{"formula": "Ti3Sn", "sg": "Pm-3m", "case": "Pt substitutional on Ti, 1 out of 24", "xc": "HSE06", "density of states within about 0.4 eV of the Fermi energy [states/eV per atom]": 0.881}
{"formula": "AlAs", "case": "Bi substitutional on As, 1 out of 27", "xc": "MACE-MPA-0 (machine-learned potential)", "substitutional energy [eV]": 1.68}